At the HSE06 on r2SCAN geometries level, an H atom (of a hydroxyl; nearest O at 0.975 and 2.16 Å; its O has Ga at 1.93 Å (which has 4 O), Zn at 2.18 Å (4 O)) at interstitial H (charge +1; as a hydroxyl; nearest metals Ga at 2.4 Å, Zn at 2.5 Å, Zn at 2.7 Å, Zn at 2.7 Å and Zn at 3.2 Å) in InGaZnO4 in a low-density amorphous state at 4.75 g/cm³ (remark: such values missed their lab check, which had only other elements; a learned potential made the glass) shows a nuclear quadrupole coupling constant C_Q of ²H of 0.271 MHz and a η_Q of 0.05.